According to r2SCAN with semicore states, an In atom (bonded to 4 O at 2.01 to 2.12 Å) in low-density a-InGaZnO4 model with ρ = 5.53 g·cm⁻³ (defect-free, quenched sample 5) (remark: such values missed their lab check, which had only other elements; a learned potential made the glass) has a quadrupole coupling C_Q of ¹¹⁵In of -289 MHz.